DFT results

PET-OMat-S (machine-learned potential) predicts that MoAg (Pm-3m) has an E_f of 0.97 eV/atom.
DFT (PBEsol) predicts that intermetallic Ag2PdSn (Pm) has an E_f of -0.21 eV/atom.